Computed values

With r²SCAN, we obtain for CaAgGaAl2 (space group I4mm) a resistivity from phonons at 300 K (in the basal plane) of 11.42 μΩ cm, a resistivity from phonons at 300 K (along c) of 15.14 μΩ cm, an electron-phonon coupling constant λ of 0.314 and an electrons' mean free path at 300 K of 13.00 nm. With r²SCAN, we obtain for AgLaCuGa2 (space group I-4m2) a formation energy of -0.4 eV/atom. Calculations on AgHg2GaTe4 (space group I-42m) with r²SCAN yield a volume of 33 Å³/atom. With r²SCAN, we obtain for Y2Au2SO3 (space group Pm) a bulk modulus of 73 GPa.